Computed values

- In2BaSb2 [R-3m]: r²SCAN+rVV10 shear modulus G 22.8 GPa, Young's modulus (Y) 57.6 GPa, Poisson's ratio 0.26, mass density 5.74 g/cm^3, B 40.0 GPa, universal elastic anisotropy index 1.2
- TiLi2Cs2Se4 [C222]: r²SCAN+rVV10 shear modulus G 13.0 GPa, Young's modulus (Y) 32.1 GPa, Poisson's ratio 0.23, mass density 3.99 g/cm^3, B 20.0 GPa, universal elastic anisotropy index 0.19